First-principles data

When Ti3Sn (Pm-3m) is calculated with r²SCAN, the calculated band gap is 0.00 eV.
We ran PBEsol+DMFT on CoIr$_{3}$ (Imm2) and found that its calculated band gap is 0.00 eV.
When a (001) slab of TiLiSi$_{2}$O$_{6}$ clinopyroxene (C2/c) (7.4 Å thick layer) is calculated with r2SCAN+D3(BJ), the calculated band gap is 0.17 eV.
We ran GGA-PBEsol on a (0001) slab of CuNi$_{3}$Co$_{2}$ (P-3m1) (6.1 Å thick layer) and found that its calculated band gap is 0.00 eV.
We ran HISS on the (11-20) surface of YCuP (P-6m2) (7.8 Å film) and found that its calculated band gap is 0.00 eV.
We ran HSE03 on a (11-20) slab of Al$_{6}$Cu$_{2}$CoRh (P3m1) (8.1 Å thick layer) and found that its calculated band gap is 0.00 eV.
When a (11-20) slab of NiCaSi$_{2}$ (P6$_{3}$/mmc) (5.8 Å thick layer) is calculated with GGA-PBEsol, the calculated band gap is 0.00 eV.
We ran SCAN+rVV10 on a (11-20) slab of NiSrTeO$_{6}$ (P312) (7.5 Å thick layer) (remark: doubtful: the cells may be in different spin or electronic states, so their differences needn't come from the stated change) and found that its calculated band gap is 0.54 eV.
We ran HISS on a (101) slab of CoRu$_{4}$Hf$_{5}$ (P4/mmm) (9.4 Å thick layer) and found that its calculated band gap is 0.00 eV.
We ran HSE12 on a (0001) slab of Mn$_{2}$MgF$_{6}$ (R-3) (10.1 Å thick layer) and found that its calculated band gap is 5.91 eV.
We ran r²SCAN on a (100) slab of VTiN (P2$_{1}$/c) (10.0 Å thick layer) and found that its calculated band gap is 0.00 eV.
When a (10-10) slab of Hf$_{2}$ScN$_{3}$ (P-3m1) (13.7 Å thick layer) is calculated with SOGGA, the calculated band gap is 0.00 eV.
When NiPtSi$_{2}$ (P2$_{1}$/m) is calculated with r²SCAN, the calculated band gap is 0.00 eV.
We ran LDA on V6Pd3NiAg2 (C2/m) and found that its calculated band gap is 0.00 eV.
When Bi$_{2}$SnInNi$_{2}$ (P4$_{2}$/mcm) is calculated with HSE, the calculated band gap is 0.00 eV.
When a (110) slab of lutetium pyrogermanate (C2/m) (10.7 Å thick layer) is calculated with HSE, the calculated band gap is 5.32 eV.